{"formula": "TiRu", "sg": "#221", "case": "aluminum diffusing by the vacancy mechanism, replacing titanium, paired with a vacancy on the Ti sublattice, rich limits from elemental solids or vacancy formation energy falling to zero, secondary compounds ignored", "xc": "PBEsol on r²SCAN geometries", "remark": "the same calculation in r2SCAN missed its lab check; an upper bound; diffusion in real samples may be far faster", "activation energy of diffusion with equilibrium vacancies, Ru-rich [eV]": 5.07, "activation energy of diffusion with equilibrium vacancies, Ti-rich [eV]": 6.58}